DFT results

- C6H8Cl2N2Ni (space group P2/c): PBEsol calculated band gap 0.65 eV
- Cu3Au-type VIr3, at 2 GPa: HISS+SOC calculated band gap 0.00 eV
- thiourea (CH4N2S) (space group Pnma), at 2 GPa: LDA calculated band gap 3.03 eV
- B2 C1 Np1 (space group R-3m): LDA calculated band gap 0.00 eV
- CH3N3O2Se (space group P-1), +1.6% biaxial strain in the (010) plane, other dimensions held: PBEsol+D3(BJ) calculated band gap 3.65 eV
- Al1 B1 Ga1 Sb3 (space group Cm), P1 configuration, 57% heteroatomic pairs: PBE0 calculated band gap 1.35 eV
- B1 Fe6 Si2 (space group P-62m), under biaxial strain of +3% in the (0001) plane: LDA calculated band gap 0.00 eV
- Nb2 Re1 S8 W1 (space group Pmm2): N12 calculated band gap 0.00 eV
- NbWMoS6 (space group Cm), on the lattice of NbWMoSe6: HSE06 calculated band gap 0.00 eV
- SnTe (space group Pnma), -0.5% uniaxial strain along [010]: r2SCAN+rVV10 calculated band gap 0.32 eV [expt.: unstrained SnTe (phase not stated): band gap = 0.3 eV (4 K, approximate)]
- As2 Ni8 P1 (space group C2/m), under biaxial strain of -0.8% in the (001) plane: HSE06 calculated band gap 0.00 eV
- hafnium(III) nitride (HfN) (space group P63/mmc): HISS calculated band gap 0.00 eV [expt.: HfN (Fm-3m): band gap = 0 eV (a metal, no gap)]
- TiAl2 (space group Cmmm), +2.25% biaxial strain in the (100) plane, other dimensions held: vdW-DF2 calculated band gap 0.00 eV
- SrGa6 (space group Pm-3m): LDA calculated band gap 0.00 eV
- Ta1 W5 Zr4 (space group P4/mmm): HSE06 calculated band gap 0.00 eV
- La1 Mo1 N3 (space group P21/m), under biaxial strain of -2% in the (001) plane: LAK calculated band gap 1.75 eV